## Si-terminated NbSi<sub>2</sub>(10-12) surface with one Si atom at 1.9 Å depth replaced by Rh
r²SCAN+rVV10 on rescaled rev-vdW-DF2 geometries results
remark: the same calculation in rev-vdW-DF2 missed its lab check on pure metals
substitutional formation energy E<sub>form</sub> (Rh supplied by solid rhodium, Si removed to solid silicon): 0.99 eV
segregation energy relative to the equivalent site 4.1 Å below the surface (negative if this site is favored): -0.50 eV

## O_i near the SiO<sub>2</sub>/Si<sub>0.75</sub>Ge<sub>0.25</sub>(001) interface, Si<sub>0.75</sub>Ge<sub>0.25</sub> strained to Si, 0.1 Å into the Si0.75Ge0.25 from interface 1, bonded to 2 Si at charge 0, bonded to 2 Si at charge -2, Fermi level at the VBM of Si0.75Ge0.25, against O2 molecules
HISS results
remark: one site in one model; not checked against measurements
defect formation energy in charge state 0: -4.23 eV

## anatase-phase TiO<sub>2</sub> with 1 In substituted for Ti and 1 H inserted interstitially in a cell of 16 formula units, lowest arrangement found, stress-free, space group Pm, the ideal anatase cell's axes a ≤ b, single domain at 0 K and fixed strain
r²SCAN+rVV10 with PBEsol's Born charges and ε∞ results
remark: this method missed its lab check; the cell is polar, so this may be a frozen ferroelectric's response
smallest principal component of the static permittivity tensor: 25.9
intermediate principal static dielectric constant: 59.4
maximum principal static relative permittivity: 99.3

## Ta (P4<sub>2</sub>/mnm), migration of the beryllium interstitial
DFT-r2SCAN results
remark: not checked against measurements; activation energies built on it missed their lab check
3D migration barrier: 0.92 eV

## a-HfO<sub>2</sub> functionalized with OH at 6.7 groups/nm², N atom (in C9H17N2Zr; bonded to 2 C and Zr) of the adsorbed product of the step O-H* + ZrCp(NMe2)3 → O-Zr(C5H5)(NMe2)2* + HNMe2, coverage 0.84 per nm²
PBEsol ΔSCF on r²SCAN+rVV10 geometries results
remark: its lab check passed, but had no case like this; one small patch, and a learned potential made the glass; the product may have lower forms
binding energy E<sub>b</sub> of the nitrogen 1s level with respect to the vacuum level of the surface without adsorbates (calibrated to one measured line): 402.03 eV

## B adatom on Mo(100)
r²SCAN+rVV10 results
remark: not checked against measurements; the slab's magnetism may be an artefact
atomic adsorption energy with respect to the isolated atom (negative means binding): -7.640 eV

## reaction Ta(NH2)(Cp)* → Ta(NH2)* + (Cp)* on N-terminated ε-TaN(10-11)
r²SCAN+rVV10//rev-vdW-DF2 results
remark: the same calculation in rev-vdW-DF2 missed its lab check; the saddle has no imaginary mode on a rigid slab; the surface itself rearranges
forward barrier E<sub>a</sub>,fwd, referenced to the adsorbed reactant: 2.53 eV

## C54 TiSi<sub>2</sub>(001)/3C-SiC(111) (Si-terminated) coincidence interface with Mn at a substitutional Ti site, one solute atom per 0.59 nm², matched at 3:7 surface cells, rotated by 10.7°, SiC strained by 1.6% and 1%, with a the shortest axis and c the longest
RPBE results
remark: not checked against measurements; an idealized interface, with no sites tried inside the SiC
solute segregation energy to the energetically preferred site from a substitutional site in bulk TiSi<sub>2</sub> (negative if bound): -0.65 eV

## bixbyite Y<sub>2</sub>O<sub>3</sub>, oxygen-site fluorine, net spin 0 μB at charge +1 and 1 μB at charge 0
HISS + one-dimensional multiphonon theory with HSE06 coupling results
remark: the carrier changes its orbital on the way; from an extrapolated curve; such values missed their lab check badly, and real capture can be far faster
σ<sub>n</sub>(T = 300 K) for direct multiphonon capture of an electron at a defect of charge +1: 2.7e-14 cm²

## amorphous multicomponent oxide with In, Ga and Zn cations in a mole ratio of 2:3:1, O atom (bonded to 3 Ga; 3.49 Å from the defect) at an O vacancy holding one H (charge -1; as H on metal; the missing O was bonded to 1 In, 2 Ga and 1 Zn; nearest metals In at 1.6 Å, Ga at 2.0 Å, Ga at 2.1 Å, Zn at 2.7 Å and Ga at 3.5 Å)
HSE06 on r²SCAN geometries results
remark: such values missed their lab check; a learned potential made the glass; it may ionize in a larger cell; metals trap two of the electrons, and in HSE06 such forms are almost never as stable as charge +1
¹⁷O quadrupole coupling C_Q (eQV_zz/h): 5.07 MHz

## β-Ga<sub>2</sub>O<sub>3</sub> (C2/m), gallium-site titanium neighboring gallium-site calcium, charge +1, spin 1/2, on the Ga site with 6 O at a mean 2.00 Å and the Ga site with 6 O at a mean 2.00 Å, about C1 symmetry, nucleus: Ga with 6 O at 1.94 to 2.08 Å, 4.39 Å from the atom with the most spin
DD-PBE0 on HSE06 geometries results
C<sub>Q</sub>(⁶⁹Ga): 12.4 MHz
integrated spin magnetization in the atom's Voronoi volume: 0.000 electrons

## wurtzite AlN (P63mc), Mg on Al's site next to Mg on Al's site, charge -1, spin 1/2, about Cs symmetry, nucleus: Al with 4 N at 1.86 to 1.89 Å, 1.86 Å from the atom with the most spin, mean of 2 alike
r²SCAN on HSE06 geometries results
remark: the isotropic part lacks core polarization
a<sub>iso</sub>(²⁷Al): -24.8 MHz
b(²⁷Al) = (A<sub>∥</sub> − A<sub>iso</sub>)/2: 0.50 MHz